[r2SCAN] Na5Tm4Si4O16F (space group I-4): highest infrared-active longitudinal optical mode frequency = 1042 cm^-1
[r²SCAN and r²SCAN+rVV10] BaCuAs (space group P-6m2): highest infrared-active longitudinal optical mode frequency = 203 cm^-1
[r²SCAN+rVV10 and HSE06] Cs2CoS2 (space group Ibam): highest infrared-active longitudinal optical mode frequency = 329 cm^-1
[r2SCAN] Cs2LiPO4 (space group Cmc21): highest infrared-active longitudinal optical mode frequency = 1065 cm^-1